First-principles data

ZnMg2CdS3Se (Cm), (001) in-plane biaxial strain of +1.2%
functional: PBEsol+D3(BJ)
volume: 22.5 Å³/atom